Simulation summary

At the HSE level, the H–Zr complex (H$_{\mathrm{i}}$–Zr$_{\mathrm{Al}}$) in α-Al$_{2}$O$_{3}$ (space group R$\bar{3}$c) (charge -1, spin 1/2, about C1 symmetry, nucleus: Al with 6 O at 1.83 to 1.98 Å, 3.66 Å from the atom with the most spin) (remark: the isotropic part lacks core polarization) shows an aluminum-27 A-tensor principal value closest to zero of 9.16 MHz, a ²⁷Al principal hyperfine constant A$_{ii}$ (middle in magnitude) of 9.32 MHz and an aluminum-27 A-tensor principal value with the largest magnitude of 11.1 MHz.

At the HSE level, O on N's site next to Si on Al's site in wurtzite AlN (space group P63mc) (charge -1, spin 1/2, about Cs symmetry, nucleus: Al with 4 N at 1.86 to 1.89 Å, 3.04 Å from the atom with the most spin, mean of 2 alike) (remark: the isotropic part lacks core polarization) shows an aluminum-27 A-tensor principal value closest to zero of 23.2 MHz, a ²⁷Al principal hyperfine constant A$_{ii}$ (middle in magnitude) of 23.5 MHz and an aluminum-27 A-tensor principal value with the largest magnitude of 26.3 MHz.